Formula & Symmetry & Case & Functional & Result \\
\hline
Cd$_{2}$SSe & P4/mmm & - & LDA & theoretical density 6.797 g/cc; mean distance to the closest neighbouring atom 2.736 Å; lattice parameter along the a axis 3.869 Å; unit-cell parameter c 5.482 Å; mean Cd-site bond distance (CN = 6) 2.737 Å \\
cubic NbSrO$_{3}$ & - & -1.5% axial strain in the [110] direction & PBE & theoretical density 5.687 g/cc; mean distance to the closest neighbouring atom 2.188 Å; min. Sr–1NN distance 2.830 Å; first-shell Sr bond distance (max.) 2.895 Å; avg. transverse strain ε$_{T}$ 0.505 % \\